Q: What does r2SCAN+SOC give for a Se atom occupying a Te lattice site in Ti₃Te (space group #1) (1 in 8) (remark: doubtful: it includes the strain energy of another functional's geometry)?
A: The energy of substitution is -1.0 eV.